Calculated properties

| Compound | Symmetry | Case | Functional | min. optical phonon freq. at Γ (imag. as negative) [cm⁻¹] | Mean clamped-ion dielectric constant | Static refractive index n(0) averaged over directions |
|---|---|---|---|---|---|---|
| AlBN2 | P-4m2 | -2% biaxial strain in the (100) plane | DFT-PBE | 428.2 | 4.772 | 2.184 |